Simulation summary

reaction Ru(cyclo[C(CHCH3)CHCHCHCH])(dmpd)* → Ru(dmpd)* + cyclo[C(CHCH3)CHCHCHCH]* on Ru(0001), dmpd: 2,4-dimethylpentadienyl
functional: optB88-vdW//rev-vdW-DF2
remark: the same calculation in rev-vdW-DF2 missed its lab check; the barrier may be far too high, as the path may not begin at the reactant's lowest pose
Ea from the adsorbed reactant: 0.64 eV

bond scission of adsorbed CH₃CHOH that gives CH₂CHOH* and H* on molybdenum (110)
functional: RPBE//rev-vdW-DF2
Ea from the adsorbed reactant: 0.51 eV

CHC(ads) → CH(ads) + C(ads) on Si-terminated TaSi₂(10-12)
functional: r2SCAN+rVV10//rev-vdW-DF2
remark: the same calculation in rev-vdW-DF2 missed its lab check
Ea from the adsorbed reactant: 1.21 eV

CCHCHCCHCO* dissociation into CHCCHCHC* and CO* on Rh(211)
functional: r2SCAN+rVV10//rev-vdW-DF2
remark: the same calculation in rev-vdW-DF2 missed its lab check; the slab's lower magnetic state isn't used
Ea from the adsorbed reactant: 0.63 eV

SiIOCH(CH₂N(CH₃)₂)(CH₃)* → SiOCH(CH₂N(CH₃)₂)(CH₃)* + I* on the Ni-terminated δ-Ni₂Si(100) surface (b < a < c)
functional: optB88-vdW//rev-vdW-DF2
remark: the same calculation in rev-vdW-DF2 missed its lab check; the saddle is mainly another motion than the bond's breaking
Ea from the adsorbed reactant: 0.15 eV

cyclo[C(CH₂CH₃)CH₂CH₂CH₂CH₂]* + * → cyclo[C(CH₂CH₃)CH₂CH₂CH₂CH]* + H* over Ir(211)
functional: r2SCAN+rVV10//rev-vdW-DF2
remark: the same calculation in rev-vdW-DF2 missed its lab check; the top lies below the separated reactants or products
Ea from the adsorbed reactant: -0.09 eV